Computed values

[PET-OMat-S (machine-learned potential)] TaSi3Ge4 in P-43m: bulk modulus = 68 GPa
[r2SCAN] MgHf4Zn5 intermetallic in P4/mmm, (110)-oriented surface, 6.9 Å thick film: density of states within about 0.2 eV of the Fermi level = 0.736 states/eV per atom
[DD-r²SCANH] BaTiO3 (barium titanium oxide) in C2221, scandium-on-titanium substitution (site 2 of 2), site fraction 1/6 (remark: doubtful): theoretical widest gap near the Fermi level = 1.971 eV [experimental value: undoped BaTiO3 (tetragonal, P4mm): band gap 3.3 eV]
[mBEEF] ScAcTeO6 in P312, neutral scandium self-interstitial, 27-atom host supercell, chemical potentials taken from the elemental phases (remark: doubtful: it includes the strain energy of another functional's geometry): defect formation energy = -2.03 eV
[r²SCAN+rVV10+SOC] TiGeTe4 in Cmc21, two-dimensional crystal, number of layers: 2: electron affinity = 4.20 eV
[r2SCAN] TaNiSi (tantalum nickel silicide) in Pnma, (100)-oriented surface, 12.3 Å thick film: surface energy = 3.14 J/m²
[r2SCAN] TiTaMo2 in P4/mmm, Nb substituting for Ta, 1 in 8: density of states within about 0.4 eV of the Fermi level = 1.173 states/eV per atom
[r2SCAN] La2Pt3InGa4 intermetallic in P-4m2, neutral indium-on-lanthanum antisite defect, 30-atom host supercell, chemical potentials taken from the elemental phases: defect formation energy = 3.58 eV
[MACE-MPA-0 (machine-learned potential)] Y6NiBr10 in P-1, (010) surface, 8.1 Å film: surface energy = 0.07 J/m²
[optB88-vdW] Mo2Ru5 in R-3m, (10-11) surface, 9.3 Å film: density of states within about 0.2 eV of the Fermi level = 1.293 states/eV per atom
[r²SCAN+SOC] BaInO3 (barium indium oxide) in Pm-3m: density of states within about 0.4 eV of the Fermi level = 0.879 states/eV per atom
[r²SCAN+D3(BJ)-ATM] Ca2BiS (calcium bismuth sulfide) in R-3m, oxygen-on-sulfur substitution, site fraction 1/7 (remark: doubtful: it includes the strain energy of another functional's geometry): substitution energy = -0.98 eV
[PBEsol] Zn2Sn2GeO8 in C2/m: lowest optical phonon at the zone centre (negative if imaginary) = 85.83 cm⁻¹
[PBEsol] YRh2PtB (yttrium rhodium platinum boride) in P2/m, hafnium-on-yttrium substitution, site fraction 1/6: density of states within about 0.4 eV of the Fermi level = 0.325 states/eV per atom
[PET-OMat-S (machine-learned potential)] Ta8Ru intermetallic in I4/mmm: energy of formation = -0.13 eV per atom
[SCAN+rVV10] V2Ti2O7 in P-1: mean electron mass = 2.58 electron masses
[r2SCAN] Ag5Sn intermetallic in C2/m, (100)-oriented surface, 9.5 Å thick film: surface energy = 0.76 J/m²
[PBEsol+D3(BJ)] Mg4La6BC in C2/m (remark: doubtful: the average over energy may be far from the value at the Fermi level itself, and can even change the other way): density of states within about 0.4 eV of the Fermi level = 0.969 states/eV per atom
[DD-PBE0] Cs2TeCl4Br2 in I4/mmm, neutral Cl vacancy, 36-atom cell: theoretical widest gap near the Fermi level = 2.796 eV, theoretical gap between filled and empty levels = 2.796 eV, net spin moment of the cell = 1 μB, largest spin moment on one atom = 0.502 μB
[r2SCAN] Ta2N in P-31m, Br substituting for N (site 1 of 2), 1 in 9: density of states within about 0.4 eV of the Fermi level = 0.496 states/eV per atom
[PET-OMat-S (machine-learned potential)] FePt3 in P4/mmm, V substituting for Pt (site 2 of 2), 1 in 24: substitution energy = -1.09 eV
[mBEEF] Mg8In3 in C2/m, (110) surface, 8.1 Å film: work function = 3.56 eV
[r2SCAN] Au5Ag4Al intermetallic in P4/mmm, thallium-on-aluminum substitution, site fraction 1/4: density of states within about 0.4 eV of the Fermi level = 0.265 states/eV per atom
[r²SCAN+rVV10] Cd3HgSeTe3 in Cm, (010) surface, 11.3 Å film: theoretical band gap = 1.27 eV
[HSE06] C14 TiCr2 in P63/mmc, (10-10) surface, 4.2 Å film: density of states within about 0.2 eV of the Fermi level = 0.821 states/eV per atom
[r2SCAN] Hf2Ru6C (hafnium ruthenium carbide) in Fm-3m, (111)-oriented surface, 9.1 Å thick film: density of states within about 0.2 eV of the Fermi level = 1.062 states/eV per atom
[PBEsol] Ti4NbGa3 in I4/mcm, (101) surface, 6.7 Å film: surface energy = 2.09 J/m²
[PBEsol] rock-salt AgCl in Fm-3m, (001)-oriented surface, 16.3 Å thick film: ionization potential = 5.36 eV [experimental value: AgCl (Fm-3m): ionisation energy 6 eV (photoemission threshold)]
[HSE06] RbLiCl2 (rubidium lithium chloride) in Cmcm, (100)-oriented surface, 6.1 Å thick film: theoretical band gap = 5.60 eV
[r²SCAN+D4] Ga2B5N6As in Cm, neutral nitrogen monovacancy (site 5 of 6), 42-atom supercell: theoretical gap between filled and empty levels = 0.000 eV
[HSE06] GaNbO4 (gallium niobium oxide) in Pnc2, (010)-oriented surface, 7.0 Å thick film: theoretical smallest direct gap = 4.868 eV
[mBEEF] Hf3S5Te in P31m, two-dimensional crystal, number of layers: 1: hole mass (harmonic mean over directions) = 0.287 m_e